Calculated properties

crystal  space group  case  theory  result
NbPt2Ni  C2/m  -  PBEsol  N(E) within ~0.4 eV of E_F 1.145 states/eV per atom; degree of spin polarisation around E_F 2.99 %; frequency of the highest optical mode at Γ in the computed cell 215.2 cm-1; maximum local spin moment 0.081 Bohr magnetons
Mg2HfRh4In  P4/mmm  -  SCAN+rVV10  E_f -0.84 eV/atom
AgSnGaF6  P312  -  PBEsol  E_f -2.09 eV/atom
monoclinic C1 Ge1 Si1 Sn1  Cc, #9  under 10 GPa pressure  SG4  calculated bandgap energy 0.00 eV